Simulation summary

At the ωB97M-V//ωB97X-D3(BJ) level, the gas-phase protolysis Ir(EtCp)(chd) + HI → Ir(chd)I + EtCpH (EtCpH: 1-ethylcyclopentadiene, chd: 1,3-cyclohexadiene) shows an Eckart tunneling correction factor for the highest transition state at 100 °C of 1, an Eckart tunneling correction factor for the highest transition state at 200 °C of 1, an Eckart tunneling correction factor for the highest transition state at 300 °C of 1 and an Eckart tunneling correction factor for the highest transition state at 400 °C of 1.
According to ωB97X-D3(BJ), the transition state of the gas-phase ligand exchange MoF6 + Al(N(CH3)2)3 → Mo(N(CH3)2)F5 + Al(N(CH3)2)2F (elementary reaction 2 of 2 in the spin-singlet route) has a modulus of the imaginary frequency ω‡ of 77 cm⁻¹ and an overall charge on the first reactant's atoms by Hirshfeld (stockholder) partitioning of -0.11 e.
At the HSE06 on r²SCAN geometries level, an O atom (bonded to 2 Ga and 1 Zn at 1.87 to 2.04 Å) in a-InGaZnO (In:Ga:Zn = 1:3:2) (defect-free, melt-quenched sample 2) (remark: such values missed their lab check; a learned potential made the glass) shows a C_Q (e²qQ/h) of ¹⁷O of 5.61 MHz.
According to RPBE ΔSCF on r²SCAN+rVV10 geometries, an O atom (bonded to C, and to 2 Mo of the surface) of intact adsorbed CO on clean Mo(110) surface (adsorbed at an areal density of 0.89/nm²) has an O 1s binding energy (referenced to the Fermi level, calibrated to one measured line) of 531.65 eV.
According to transition-state theory on rev-vdW-DF2//r²SCAN+rVV10, AlCl3 adsorbed on a full inhibitor layer of butanethiol (bound by BuSH → C4H9* + S* + ½ H2; 2.7 per nm²) on clean W(110) surface (supercell area of 1.48 nm²) (remark: not checked against measurements; the inhibitors move aside, over an unknown barrier; with estimated vibrations) has an activation energy of non-dissociative desorption at 250 °C (Arrhenius) of 1.59 eV, a log10(k_des/s⁻¹) for molecular desorption at 150 °C of -2.3, a log10(k_des/s⁻¹) for molecular desorption at 250 °C of 1.4 and a log10(k_des/s⁻¹) for molecular desorption at 350 °C of 3.8.
According to transition-state theory on HSE06-D3(BJ)//r²SCAN+rVV10 with a ωB97M-V cluster correction, the reaction SiH3* + H* → SiH2* + H2(g) (elimination from an adsorbed fragment; the group's H leaves with the other site's H, and its Si atom bonds to that site) at two neighbouring top atoms (Si-SiH3 and Si-H) on otherwise hydrogen-covered (0001) face of 4H-SiC (simulation cell of area 0.98 nm²) (remark: not checked against measurements) has a log_10 of the elementary rate constant k in s⁻¹ for passage over the barrier at T = 1100 °C of 0.8, a log_10 of the elementary rate constant k in s⁻¹ for passage over the barrier at T = 1350 °C of 2.7 and a log_10 of the elementary rate constant k in s⁻¹ for passage over the barrier at T = 1600 °C of 4.0.
According to DFT-r2SCAN, an In atom (bonded to 6 O; 3.15 Å from the defect) at interstitial H (charge +1; as a hydroxyl; nearest metals Zn at 2.3 Å, In at 2.4 Å, In at 2.5 Å, Zn at 2.6 Å and In at 3.0 Å) in a-InGaZnO (In:Ga:Zn = 5:1:6) (remark: such values missed their lab check, which had only other elements; a learned potential made the glass) has a ¹¹⁵In quadrupolar coupling constant C_Q of -150 MHz and an asymmetry parameter of the nuclear quadrupole interaction of 0.62.
According to scalar-relativistic LDA, a two-atom system of uncharged Si and Cr in free space (lowest-energy state found, zero impact parameter, as a function of c.m. collision energy) (remark: not checked against measurements) has a turning-point distance for a collision energy of 1000 eV of 0.4419 angstrom and a turning-point distance for a collision energy of 3000 eV of 0.291 angstrom.
According to DFT-r2SCAN, an In atom (bonded to 5 O at 2.04 to 2.30 Å) in low-density amorphous InGaZnO4 (5.53 g/cm³) (defect-free, melt-quenched sample 5) (remark: such values missed their lab check, which had only other elements; a learned potential made the glass) has a ¹¹⁵In quadrupolar coupling constant C_Q of 176 MHz and an asymmetry parameter of the nuclear quadrupole interaction of 0.89.
According to ωB97M-V//ωB97X-D3(BJ), gas-phase bond cleavage in HfH2F⁻ yielding HfHF + H⁻ (remark: not checked against measurements; spin-contaminated) has a 0 K dissociation energy of 3.02 eV.
According to r²SCAN+rVV10, H2O on AlN(0001) where each top Al atom carries either NH2 (three in four) or NH3 (one in four) (undissociated, 1.00 molecules/nm²) (remark: the slab has an unscreened polarization field) has a surface distortion energy of 0.06 eV, an E(adsorbate in adsorbed geometry) − E(relaxed free adsorbate) of 0.01 eV, an interaction term of the adsorption energy, with adsorbate and surface in their deformed geometries of -0.43 eV, a non-local van der Waals contribution to the adsorption energy of -0.08 eV, an adsorption-induced change in zero-point energy of 0.07 eV and a harmonic wavenumber of the highest-frequency adsorbate mode of 3861 cm⁻¹.
According to RPBE//r²SCAN+rVV10, the reaction HCl(g) → Cl(surface) + 1/2 H2(g) on initially bare Ge(100), with buckled dimers (p(2×2)), after adsorbing 3.1 Cl per nm² (1.28 nm² cell) (remark: r2SCAN+rVV10 missed its lab check on metals) has an integral reaction energy at this coverage, averaged from zero coverage of -0.89 eV.
According to optB88-vdW//rev-vdW-DF2, the surface reaction NH(ads) → H(ads) + N(ads) on Ir(211) (remark: the same calculation in rev-vdW-DF2 missed its lab check) has an activation barrier relative to the adsorbed reactant of 1.23 eV.
At the ωB97M-V/SMD//B3LYP-D4 with no outer waters level, [In(C3H4N2)(H2O)5]3+ in water (octahedral, singlet, ligand bound by 1 ring N, protonated at ring N; ligand, in any protonation state: pyrazole) (remark: a structure keeps a stray imaginary mode) shows an IAO charge on In of 1.71 e, an intrinsic atomic orbital charge on the pyrazole ligand of 0.31 e, an IAO charge per coordinated H2O (avg.) of 0.20 e and a net atomic charge of the most positive H from IAO population analysis of 0.450 e.
At the rev-vdW-DF2 level, CH3CCHCCH2(ads) → CH3CCHCCH(ads) + H(ads) on NiSi(111) with mixed Ni/Si termination (remark: this method missed its lab check) shows an activation barrier relative to the adsorbed reactant of 1.01 eV.
According to r²SCAN+rVV10//rev-vdW-DF2, NbP2 in C2/m, monoclinic (remark: not checked against measurements) has a ΔG_f(200 °C) in the harmonic approximation, relative to solid Nb and black P of -0.760 eV atom⁻¹, a ΔG_f(300 °C) in the harmonic approximation, relative to solid Nb and black P of -0.753 eV atom⁻¹ and a ΔG_f(400 °C) in the harmonic approximation, relative to solid Nb and black P of -0.746 eV atom⁻¹.
According to r²SCAN-D4//ωB97X-D3(BJ), the gas-phase ion-pair formation e⁻ + CMe4 → tBu⁺ + CH3⁻ + e⁻ (parent molecule: neopentane) (remark: not checked against measurements) has a thermochemical threshold at 0 K of 10.12 eV.
At the ωB97X-D3(BJ) level, the entrance-channel complex of the gas-phase RhCl(CO)2 + SiCl3 → Rh(CO)2 + SiCl4 abstraction (spin doublet) shows a relative entropy at 298 K and 1 bar (vs. separated reactants) of -163.4 J/(mol K), a Rh–Si bond length (additional bond between the reactants) of 2.26 angstrom, a Mayer bond order of the additional Rh–Si bond between the two reactants of 1.01, an overall charge on the first reactant's atoms by Hirshfeld (stockholder) partitioning of 0.07 e and an integrated spin density on the atoms of reactant 1 of 0.95.
At the transition-state theory on RPBE//r²SCAN+rVV10 level, the reaction H* + H* → H2(g) (recombinative desorption) at neighbouring atoms of two dimers in one row (Si-H and Si-H) on H-covered Si0.75Ge0.25(001)-2×1 (2.41 nm² cell) (remark: r2SCAN+rVV10 missed its lab check on barriers; one random arrangement of the alloy) shows a log10 of the rate coefficient for crossing the barrier, in s⁻¹, at 400 °C of -1.6, a log10 of the rate coefficient for crossing the barrier, in s⁻¹, at 600 °C of 2.1, a log10 of the rate coefficient for crossing the barrier, in s⁻¹, at 800 °C of 4.3 and a log10 of the rate coefficient for crossing the barrier, in s⁻¹, at 1000 °C of 5.9.
According to r²SCAN with HSE06 band edges + a hydrogenic model with r²SCAN's band mass, the point defect Ta_In in InN (μ_Ta − μ_Ta(elemental) = -3.05 eV, μ_In − μ_In(elemental) = 0 eV) (remark: an unsure finite-size correction; not checked against measurements) has an E_f(q = +1, E_F = E_VBM) of -1.99 eV and an E_f(q = 0, E_F = E_VBM) of -1.32 eV.
At the rev-vdW-DF2 level, an isolated W adatom on single-layer MoS2 (remark: the same calculation in r2SCAN+rVV10 missed its lab check on barriers; the adatom is metastable, as it's lower once it enters or rearranges the surface; it may sink or react before it hops; assumes that the spin changes freely along the path) shows an adatom migration barrier for hopping in the most favorable direction of 0.779 eV.
At the rev-vdW-DF2 level, IrB in Cmcm, orthorhombic (remark: not checked against measurements) shows a formation enthalpy at 298 K including harmonic vibrational contributions of -0.207 eV atom⁻¹.
At the HSE06 on r²SCAN+rVV10 geometries level, rocksalt-structured AlN with 25% of its cation sites taken by Mg and 25% by Ti (0 GPa, Al24Mg12Ti12N48 quasirandom supercell, single configuration) (remark: the same calculation in r2SCAN+rVV10 missed its lab check) shows a relative energy with respect to the wurtzite phase of 26.6 meV per formula unit.
At the r²SCAN-D4//ωB97X-D3(BJ) level, the gas-phase dissociative electron attachment e⁻ + Hf(MeCp)Me(OMe) → Hf(MeCp)Me + OCH3⁻ (remark: not checked against measurements) shows a thermochemical threshold at 0 K of 3.83 eV.